Calculated properties

According to r²SCAN+rVV10, a shorted capacitor of wurtzite AlN (0001) between RhAl(110) electrodes (8 cation planes thick, CsCl-type RhAl strained to fit the film, abrupt single-domain model, polarized from bottom to top, with one N vacancy in the outermost layer at the top interface, one per 83 Å², neutral cell, planes counted from the interface that the polarization points away from) (remark: not checked against measurements; the electrode is strained by up to 6.4%) has a Fermi-level density of states of cation layer 7 of 0.0050 per eV per cation and a Fermi-level density of states of cation layer 8 of 0.017 per eV per cation.
At the r2SCAN level, polar orthorhombic (Pca21) Hf0.75Zr0.25O2 with Sr on 6.25% of the cation sites and compensating vacancies on 3.12% of the O sites (stress-free, one quasi-random Hf23Zr7Sr2O62 cell, uniform polarization reversal with oxygen crossing the cation planes, through Pbcm) (remark: the same calculation in r2SCAN+rVV10 missed its lab check; real films switch at far lower fields) shows a homogeneous-switching coercive field from the path's steepest slope, forward of 18.4 MV/cm and an E$_c$,int from the path's maximum slope, backward direction of 18.3 MV/cm.
At the r2SCAN level, an O atom (bonded to 1 Ga and 3 Zn; to 1 Ga and 2 Zn without the defect; 2.84 Å from the defect) at interstitial H (charge -1; as a hydroxyl; nearest metals Zn at 2.3 Å, Zn at 2.4 Å, Zn at 2.6 Å, Ga at 2.6 Å and Zn at 2.6 Å) in a-GaZnO (Ga:Zn = 1:5) (remark: such values missed their lab check; a learned potential made the glass; metals trap two of the electrons, and in HSE06 such forms are almost never as stable as charge +1; includes a lasting rearrangement of the glass) shows a NQCC C_Q for ¹⁷O of 2.98 MHz and an electric field gradient asymmetry parameter of 0.46.
At the r²SCAN+rVV10//rev-vdW-DF2 level, the reaction Mo(PhEt)2* → Mo(cyclo[C(CHCH3)CHCHCHCHCH])(PhEt)* + H* on Mo(110) precovered with 9.1 CO per nm² (1.75 nm² cell, PhEt: ethylbenzene) (remark: the same calculation in rev-vdW-DF2 missed its lab check on clean surfaces' barriers; any barrier to entering the layer is left out) shows a transition-state energy referenced to the vapor-phase reactant of -1.77 eV.
At the r²SCAN ΔSCF on r²SCAN+rVV10 geometries level, a C atom (bonded to 3 H and In, and to Ta of the surface; one of 2 alike) of intact adsorbed InMe3 on TaN(100) (cubic, clean, distorted) (surface coverage 0.65 nm⁻²) (remark: its lab check passed, but had no case like this; the thin slab distorts; the surface is metastable, as it has a lower form; the slab is probably too thin, so it may be 0.4 eV off; at best metastable, as a reacted form is lower) shows a BE(C 1s) relative to the Fermi edge with single-line experimental calibration of 284.65 eV.
At the rev-vdW-DF2 level, H in place of one Zr atom 4.6 Å below the Si-terminated ZrSi2(021) surface (axes c < a < b, H sits at the side of the vacancy, whose formation is included) (remark: this method missed its lab check on pure metals) shows a substitution energy of H for Zr, H from gaseous ½ H$_2$, Zr returned to solid Zr of 4.47 eV.
According to PBEsol on HSE06 geometries, zirconium on the silicon site neighboring a native oxygen interstitial (Zr$_\text{Si}$–O$_\text{i}$) in alpha-quartz silicon(IV) oxide (charge -1, spin 1/2, about C1 symmetry, nucleus: O with 1 Si at 1.79 Å, 1 O at 2.04 Å and 1 Zr at 2.06 Å, part of the defect and with the most spin) has an a$_{iso}$(¹⁷O) of -18.4 MHz, a ¹⁷O anisotropic hfi parameter (A∥ − a)/2 of -86.9 MHz, a C$_Q$(¹⁷O) of -7.22 MHz and an atomic spin population (Voronoi partitioning) of 0.541 electrons.
According to HSE06, an interstitial arsenic atom (As$_\text{i}$) in inverse spinel dizinc stannate [P4$_1$22] (remark: a lower state may be missing; the guest may have taken a host atom's site; an unsure finite-size correction; the host's gap may be too narrow; this method missed its lab check) has a (3+/5+) charge transition level above the VBM of 1.70 eV and a (3+/5+) charge transition level below the CBM of 1.61 eV.
According to rev-vdW-DF2, SiH$_2$I$_2$ on Si-terminated NiSi$_2$(111) with 1.7 preadsorbed PF$_3$ per nm² (lateral cell area: 1.15 nm²) (remark: an adsorbed state may be short-lived) has an internal I-Si bond length of the adsorbate of 2.46 Å and an internal Si-H bond length of the adsorbate of 1.49 Å.
At the transition-state theory with Eckart tunneling on CCSD(T)//ωB97X-D3(BJ) level, the homogeneous gas-phase protolytic reaction between SiBr$_3$OCH$_3$ and CH$_3$OH producing SiBr$_2$(OCH$_3$)$_2$ and HBr (remark: the same calculation in ωB97M-V missed its lab check on rates; its basis overbinds saddles with such heavy atoms, so the barrier is probably too low) shows a decadic logarithm of the reaction rate constant in cm³ per molecule per second at 100 °C in the high-pressure limit of -23.1, a decadic logarithm of the reaction rate constant in cm³ per molecule per second at 200 °C in the high-pressure limit of -21.4, a decadic logarithm of the reaction rate constant in cm³ per molecule per second at 300 °C in the high-pressure limit of -20.3 and a decadic logarithm of the reaction rate constant in cm³ per molecule per second at 400 °C in the high-pressure limit of -19.5.
According to HSE06 on r²SCAN geometries, an O atom (bonded to 2 In and 3 Zn; to 1 In and 3 Zn without the defect; 3.62 Å from the defect) at an O vacancy holding two H (charge +2; as one H on metal and a hydroxyl; the missing O was bonded to 2 In and 2 Zn; nearest metals Zn at 1.9 Å, In at 2.4 Å, Zn at 2.7 Å, In at 2.7 Å and Zn at 3.1 Å) in amorphous In-Zn oxide (In:Zn = 1:2) (remark: such values missed their lab check; a learned potential made the glass) has a NQCC C_Q for ¹⁷O of 3.64 MHz.
According to harmonic transition-state theory on r²SCAN+rVV10//rev-vdW-DF2, the reaction AlH2(EtCp)* → AlH2* + (EtCp)* on Al-terminated Ni2Al3(10-11) (remark: the same calculation in rev-vdW-DF2 missed its lab check on barriers) has a log10 of the reverse rate constant in s⁻¹ at 300 °C, per site at unit coverages of 4.8 and a log₁₀ of the surface reaction probability per collision from the gas phase at 300 °C of 0.0.